Simulation summary

Cd substituting for V in Mg2VO4 (Fd-3m) (1 in 4) was studied in DFT-r2SCAN, where its density of electronic states g(E) within roughly 0.4 eV on either side of the Fermi level equals 0.139 states/eV per atom, its near-E_F spin polarization equals 96.12 %, its M_tot per cell equals 1 Bohr magnetons and its largest on-site spin moment equals 0.444 Bohr magnetons.

The S_As defect in In2AsSb (P4/nmm, #129) (1-in-8 replacement) was studied in r2SCAN+D3(BJ)-ATM, where its density of electronic states g(E) within roughly 0.4 eV on either side of the Fermi level equals 0.352 states/eV per atom.

FeCrCu4Si2Se8 (Amm2, #38) was studied in DFT-r2SCAN, where its density of electronic states g(E) within roughly 0.4 eV on either side of the Fermi level equals 0.163 states/eV per atom, its near-E_F spin polarization equals 52.29 % and its ΔE_mix vs. I-42m Cu2FeSiSe4 and I-42m Cu2CrSiSe4 equals 2.117 meV per atom.

Within DFT-r2SCAN, a neutral Hf vacancy in HfTiNi2Si2 (Pmn21) (24-atom cell) is found to have a density of electronic states g(E) within roughly 0.4 eV on either side of the Fermi level of 0.622 states/eV per atom.

Within DFT-r2SCAN, a neutral Ti vacancy (site 1 of 2) in ZrTi4NbN6 (P2/m) (24-atom cell) is found to have a density of electronic states g(E) within roughly 0.4 eV on either side of the Fermi level of 0.351 states/eV per atom.

Within DFT-r2SCAN, rock-salt hafnium(IV) carbide (Fm-3m, #225) is found to have a density of electronic states g(E) within roughly 0.4 eV on either side of the Fermi level of 0.114 states/eV per atom.

Within DFT-PBEsol, Pb2RuScO6 (P2_1/c, #14) (remark: not the ground state) is found to have a density of electronic states g(E) within roughly 0.4 eV on either side of the Fermi level of 0.345 states/eV per atom, a near-E_F spin polarization of 8.71 % and a largest on-site spin moment of 1.248 Bohr magnetons.

SnAg2 (P-62m, #189) was studied in DFT-PBEsol, where its density of electronic states g(E) within roughly 0.4 eV on either side of the Fermi level equals 0.305 states/eV per atom.